With r2SCAN meta-GGA, we obtain for the F_{i}-S_{Si} associate in diamond cubic Si (most stable configuration of each charge state) a lowest principal value of the elastic dipole (positive if it expands the crystal) (charge 0) of -0.7 eV, a middle principal value of the elastic dipole (positive if it expands the crystal) (charge 0) of 0.9 eV and a highest principal value of the elastic dipole (positive if it expands the crystal) (charge 0) of 17.2 eV.

With ωB97X-D3(BJ), we obtain for gaseous SbFCl⁻ (singlet, anion of: chlorofluoroantimony) (remark: a ground state's spin is unsure) a harmonic wavenumber (mode 1 of 3 in ascending order) of 144 cm-1, a harmonic wavenumber (mode 2 of 3 in ascending order) of 305 cm-1 and a harmonic wavenumber (mode 3 of 3 in ascending order) of 517 cm-1.

With B2GP-PLYP-D3(BJ)//ωB97X-D3(BJ), we obtain for the Te(NCO)⁻ + NCO channel of dissociative attachment to Te(NCO)2 in the gas phase (remark: not checked against measurements) a thermochemical threshold energy at 0 K of 0.16 eV.

With HSEsol, we obtain for the O_{i}-O_{i} associate in α-quartz SiO2 (space group P3_221) (most stable configuration of each charge state) (remark: not checked against measurements) a relaxation volume (charge -2, Fermi level at the valence band top) of 37.7 Å³, a relaxation volume (charge -2, Fermi level at the conduction band bottom) of 4.4 Å³, a slope of the formation energy with tensile biaxial strain in the (001) plane (charge -2, Fermi level at the valence band top) of -151 meV/%, a slope of the formation energy with tensile strain under uniaxial stress along [100] (charge -2, Fermi level at the valence band top, minimum over orientations) of -102 meV/% and a slope of the formation energy with tensile strain under uniaxial stress along [100] (charge -2, Fermi level at the valence band top, maximum over orientations) of -39 meV/%.